Simulation summary

crystal	symmetry	method	average volume per atom [Å3/atom]
LuIrSi3	I4mm	DFT-HSE06	16.6